Simulation summary

Formula  Theory  Remark  Total net Bader charge summed over the adsorbate atoms [e]  ΔΦ_ads at an area of 1.03 nm² per adsorbate [eV]  Highest adsorbate normal-mode frequency (harmonic approximation) [1/cm]
Hf(HCl)Cp(NH)Cl adsorbed on Hf/N-terminated HfN(100)  rev-vdW-DF2  some starts fell apart, so it may be short-lived  -1.97  0.08  3428